the tetragonal ZnCd2Hg2Te5(001) surface (space group I-4m2) was studied in r²SCAN, where its E_surf equals 0.13 J/m^2.